Simulation summary

Crystal & Symmetry & Case & Theory & Result \\
\hline
monoclinic Ga2Y4O9 & P2_1/c, monoclinic & T/K = 300 & r2SCAN meta-GGA & phonon frequency below which 50% of the heat is carried 42 cm⁻¹; phonon frequency below which 90% of the heat is carried 123 cm⁻¹ \\
tetragonal MoInSbO6 & P4_2nm, tetragonal & - & r2SCAN meta-GGA & mean onsite force constant of the indium atoms 279 N/m; mean onsite force constant of the molybdenum atoms 414 N/m; mean onsite force constant of the antimony atoms 501 N/m; mean onsite force constant of the oxygen atoms 217 N/m \\